DFT results

Crystal, Space group, Theory, Result
Li2TlNbS4, I-42m, DFT (r2SCAN), convex hull distance ΔE_hull 31 meV atom⁻¹; atomization energy per atom 4.07 eV atom⁻¹; ρ 3.82 g cm⁻³; formation energy E_f calculated with spin–orbit coupling (SOC) -1.116 eV atom⁻¹
Ta3Fe, Pm-3n, DFT (r2SCAN), average Ta Bader charge 0.29 e; average Fe Bader charge -0.88 e
MoCrIr6, P-6m2, DFT (r2SCAN), modulus of the Cr atomic spin moment with SO coupling 2.28 μB; modulus of the Ir atomic spin moment with SO coupling 0.15 μB; spin contribution to the total magnetic moment with SOC 1.44 μB per formula unit
ZnSbF6, R-3, DFT (r2SCAN), bulk modulus 15 GPa
YbAlB4, Pbam, DFT (r2SCAN), interband ε_2 at 3 eV 8.6; interband ε_2 at 5 eV 8.8
Hf6CoPt2, Amm2, DFT (r2SCAN), "free-carrier plasma frequency 2.52 eV; v_F,rms 2.29 ×10⁵ m/s; figure of merit ρ_0λ 19.9 ×10⁻¹⁶ Ω m²; ω_p,min 1.51 eV; largest intraband plasma frequency 3.75 eV; ρλ along the most favorable axis 9.91 ×10⁻¹⁶ Ω m²"
La2Mg4RuIr, Amm2, DFT (r2SCAN), Ir 5d PDOS per atom integrated over occupied states 8.5; occupied Ir 5d band center relative to the Fermi level -2.36 eV
LaBiCl6, C2/m, r²SCAN+rVV10 shifted to the HSE06 gap, "RI at 589 nm (along b) 1.94; n (λ = 589 nm, E at 33° to a) 2.03; RI at 589 nm (49° from the c axis) 2.05"
Cu4Zn2Ge, Cmmm, DFT (r2SCAN), L* 87; CIELAB a* 2; b* coordinate in CIELAB colour space 6; chroma C* 7
Ru2TeSe3, Pm, r²SCAN+rVV10, 11 component of the elastic stiffness tensor in Voigt notation 28.4 GPa; 12 component of the elastic stiffness tensor in Voigt notation 29.6 GPa; 13 component of the elastic stiffness tensor in Voigt notation 34.3 GPa; 22 component of the elastic stiffness tensor in Voigt notation 176 GPa; 23 component of the elastic stiffness tensor in Voigt notation 57.1 GPa; 33 component of the elastic stiffness tensor in Voigt notation 172 GPa
Pr3Si6N11, P4bm, DFT (r2SCAN), electron effective mass in the ab plane 1.6 m_e; m_e*[001] 1.5 m_e
Sr2Pt3AgSi4, P-4m2, DFT (r2SCAN), ρλ along the worst axis 48.5 ×10⁻¹⁶ Ω m²